Computed values

[RPBE ΔSCF on r2SCAN+rVV10 geometries] clean TiN(100), C atom (in C2H6N; bonded to 3 H and N; C-N 1.45 Å) of the adsorbed product of the step Hf(NMe2)3* → Hf(NMe2)2* + NMe2* (earlier: Hf(NMe2)4 dissociates at its bond to NMe2), surface coverage 0.86 nm⁻² (remark: its lab check passed, but had no case like this; the program warned about the relaxation's electronic state; the product may have lower forms; the hole is probably overscreened in this small cell): C 1s binding energy (referenced to the Fermi level, calibrated to one measured line) = 285.27 eV
[HSE06 ΔSCF on r2SCAN+rVV10 geometries] adsorbate-free In2O3(111) in the bixbyite structure, C atom (bonded to O and 2 C) of intact adsorbed acetylacetone (enol), surface coverage 0.56 nm⁻² (remark: at best metastable, as a reacted form is lower): BE(C 1s) relative to E_vac of the surface prior to adsorption (single-line experimental calibration) = 291.15 eV
[r2SCAN ΔSCF on r2SCAN+rVV10 geometries] hydroxylated anatase TiO2(001) surface (4.7 terminal OH/nm²), C atom (in C8H25N4Ti; bonded to 3 H and N; one of 8 alike) of reacted Ti(NMe2)4 (turned into C8H25N4Ti (with H from the slab, on O)), surface coverage 0.78 nm⁻² (remark: its lab check passed, but had no case like this; the real surface's full reconstruction is left out; other products may be lower): BE(C 1s) relative to E_vac of the surface prior to adsorption (single-line experimental calibration) = 291.27 eV
[RPBE ΔSCF on r2SCAN+rVV10 geometries] bare Cu(111), C atom (bonded to 3 H and Al) of intact adsorbed AlMe, coverage 1.14 per nm² (remark: its lab check passed, but had no case like this; the hole is probably overscreened in this small cell): C 1s binding energy (referenced to the Fermi level, calibrated to one measured line) = 283.80 eV
[RPBE ΔSCF on r2SCAN+rVV10 geometries] bare W(110), C atom (in C5H4; bonded to 2 C, and to 2 W of the surface) of the adsorbed product of the step C5H5* → C5H4* + H* (earlier: Cp is adsorbed alone), coverage 0.88 per nm² (remark: its lab check passed, but had no case like this; the product may have lower forms): C 1s binding energy (referenced to the Fermi level, calibrated to one measured line) = 284.06 eV
[r2SCAN ΔSCF on r2SCAN+rVV10 geometries] bare (10-10)-oriented β-Si3N4 surface, C atom (in C2H5Zn; bonded to 3 H and C) of reacted ZnEt2 (split into C2H5Zn (on N) and C2H5 (on Si)), surface coverage 0.76 nm⁻² (remark: its lab check passed, but had no case like this; other products may be lower): BE(C 1s) relative to E_vac of the surface prior to adsorption (single-line experimental calibration) = 289.88 eV
[RPBE ΔSCF on r2SCAN+rVV10 geometries] clean (110) surface of molybdenum, C atom (in C2H6N; bonded to 3 H and N; one of 4 alike) of the adsorbed product of the step Ti(NMe2)3* → Ti(NMe2)2* + NMe2* (earlier: Ti(NMe2)4 dissociates at its bond to NMe2), surface coverage 0.89 nm⁻² (remark: its lab check passed, but had no case like this; the product may have lower forms): C 1s binding energy (referenced to the Fermi level, calibrated to one measured line) = 285.45 eV
[r2SCAN ΔSCF on r2SCAN+rVV10 geometries] clean MgO(100), C atom (in CH3; bonded to 3 H, and to Mg of the surface) of the adsorbed product of the step AlMe3 → AlMe2* + Me*, surface coverage 0.71 nm⁻² (remark: its lab check passed, but had no case like this; the product may have lower forms): BE(C 1s) relative to E_vac of the surface prior to adsorption (single-line experimental calibration) = 285.85 eV
[HSE06 ΔSCF on r2SCAN+rVV10 geometries] pristine (001) facet of m-HfO2, C atom (in C4H13N2Si; bonded to 3 H and N; one of 4 alike) of reacted SiH(NMe2)3 (split into C4H13N2Si (on Hf and O) and C2H6N (on Hf)), surface coverage 0.95 nm⁻² (remark: its lab check passed, but had no case like this; the surface is metastable, as it has a lower form; other products may be lower): BE(C 1s) relative to E_vac of the surface prior to adsorption (single-line experimental calibration) = 291.32 eV
[HSE06 ΔSCF on r2SCAN+rVV10 geometries] hydroxylated (-111) surface of monoclinic ZrO2 (2.3 terminal OH/nm², 2.3 bridging OH/nm², 2.3 H2O/nm²), C atom (in C2H5Zn; bonded to 3 H and C) of the adsorbed product of the step O-H* + ZnEt2 → O-ZnEt* + C2H6, surface coverage 0.75 nm⁻² (remark: its lab check passed, but had no case like this; the product may have lower forms): BE(C 1s) relative to E_vac of the surface prior to adsorption (single-line experimental calibration) = 289.45 eV
[r2SCAN ΔSCF on r2SCAN+rVV10 geometries] hydroxylated (0001) surface of α-Al2O3 with a bridging OH density of 15.3 nm⁻², C atom (in a molecule with no bond to the surface; bonded to 3 H and C) of intact adsorbed BuNH2, surface coverage 0.73 nm⁻²: BE(C 1s) relative to E_vac of the surface prior to adsorption (single-line experimental calibration) = 289.72 eV
[r2SCAN ΔSCF on r2SCAN+rVV10 geometries] amorphous SiO2 with a surface OH density of 4.1 nm⁻², C atom (in C2H6NZr; bonded to 3 H and N; one of 2 alike) of the adsorbed product of the step O-H* + (O)2Zr(NMe2)2* → (O)3Zr(NMe2)* + HNMe2 (earlier: Zr(NMe2)4 binds at O-H and loses NMe2 as HNMe2, then the grafted group loses NMe2 as HNMe2 to another O-H), surface coverage 0.69 nm⁻² (remark: its lab check passed, but had no case like this; one small patch, and a learned potential made the glass; the surface is metastable, as it has a lower form; the product may have lower forms): BE(C 1s) relative to E_vac of the surface prior to adsorption (single-line experimental calibration) = 291.47 eV
[HSE06 ΔSCF on r2SCAN+rVV10 geometries] bare diamond(100) with an (2×1) reconstruction of symmetric dimers, surface C atom (bonded to 3 C, and to C of the adsorbate; 0.1 Å above the adsorbate-free surface's top heavy atom; one of 2 alike) beside reacted acetylacetone (enol) (split into C5H7O2 (on C) and H (on C)), surface coverage 0.99 nm⁻² (remark: other products may be lower): BE(C 1s) relative to E_vac of the surface prior to adsorption (single-line experimental calibration) = 290.64 eV, C 1s relative binding energy (substrate line set to zero) = -0.36 eV
[r2SCAN ΔSCF on r2SCAN+rVV10 geometries] Cl-terminated Si0.5Ge0.5(100)-(2×1) (one Cl per dimer atom), C atom (in C2H4; bonded to 2 H and C, and to Si of the surface) of reacted C2H4 (inserted into a surface Ge-Si bond), surface coverage 0.82 nm⁻² (remark: one random arrangement of the alloy; other products may be lower): BE(C 1s) relative to E_vac of the surface prior to adsorption (single-line experimental calibration) = 289.66 eV
[HSE06 ΔSCF on r2SCAN+rVV10 geometries] clean wz-ZnO(10-10) surface, C atom (in C2H6N; bonded to 3 H and N; one of 2 alike) of the adsorbed product of the step Sn(NMe2)4 → Sn(NMe2)3* + NMe2*, surface coverage 0.75 nm⁻² (remark: its lab check passed, but had no case like this; the product may have lower forms): BE(C 1s) relative to E_vac of the surface prior to adsorption (single-line experimental calibration) = 290.12 eV
[PBEsol ΔSCF on r2SCAN+rVV10 geometries] amorphous Ta2O5 with a surface OH density of 4.7 nm⁻², C atom (in C9H21O3Ti; bonded to 3 H and C; one of 6 alike) of the adsorbed product of the step O-H* + Ti(OiPr)4 → O-Ti(OiPr)3* + iPrOH, surface coverage 0.79 nm⁻² (remark: its lab check passed, but had no case like this; one small patch, and a learned potential made the glass; the surface is metastable, as it has a lower form; the product may have lower forms): BE(C 1s) relative to E_vac of the surface prior to adsorption (single-line experimental calibration) = 289.45 eV